Compound  Space group  System  lab value  Theory  Remark  Result
Zn<sub>2</sub>PbS<sub>3</sub>  No. 164  -  -  MACE-MPA-0 (machine-learned potential)  -  bulk modulus 71 GPa
NpN  P63/mmc  -  -  DFT-PBEsol  -  volume 14.0 Å³ per atom
MgScInSiO<sub>6</sub>  No. 146  same cell size and shape as MgAlInSiO<sub>6</sub>  -  AM05  -  electron effective mass 0.46 electron masses
Zr2Pt2Se5Te3  Pm  -  -  rev-vdW-DF2  -  density of states within about 0.4 eV of the Fermi level 0.282 states/eV per atom
CsCN  Pmmn  -  -  hybrid DFT (HSE06)  -  calculated smallest direct gap 6.800 eV
Cr<sub>8</sub>InGa  No. 83  strained +3% in shear between [110] and [001]  -  MS-B86bl  -  calculated band gap 0.00 eV
CuZn2AlTe4  Ama2  -  -  DFT (r2SCAN)  -  electron effective mass 0.17 electron masses
MnPtAg2  P4/mmm  at 2.5 GPa  -  hybrid DFT (HSE06)  -  volume 16.1 Å³ per atom
MoFeIr2  P4/mmm  -2.4% uniaxial strain along [001]  -  hybrid DFT (HSE06)  -  calculated band gap 0.00 eV
Sb2Te3  R-3c  +1% uniaxial strain along [1-100]  -  DFT-PBEsol  -  energy relative to the unstrained cell -1.437 meV/atom; uniaxial stress, positive in tension 0.001 GPa
Sr3Zn  P4/mmm  +3% biaxial strain in the (001) plane, other dimensions held  -  PET-MAD-S 1.6 (machine-learned potential)  -  energy relative to the unstrained cell 8.676 meV/atom; mean in-plane stress, positive in tension 1.025 GPa
Ru<sub>4</sub>O<sub>5</sub>  No. 63  -  -  PET-OMat-S (machine-learned potential)  without LO-TO splitting  highest zone-center phonon 529 cm⁻¹
Ta4WMo3  Fmmm  -  -  EAM (force field)  -  transverse speed of sound in a polycrystal 2.479 km/s; elastic Debye temperature 323.1 K
UBiTe  No. 129  biaxial ε<sub>∥</sub> = +2%, (001) plane  unstrained UBiTe (ZrSiS type, P4/nmm): a = 4.434, c = 9.157 Å  DFT-PBEsol  -  lattice constant a 4.430 Å; lattice constant c 8.840 Å; density 11.00 g/cm³; mean distance to the nearest neighbour 3.121 Å; shortest distance from Te to its first shell of neighbours 3.116 Å; longest distance from Te to its first shell of neighbours 3.201 Å
Ti2GaC  R3m  -  -  r2SCAN+SOC  -  formation energy -0.85 eV per atom
TaNb  No. 25  -  -  PET-OMat-S (machine-learned potential)  -  bulk modulus 176 GPa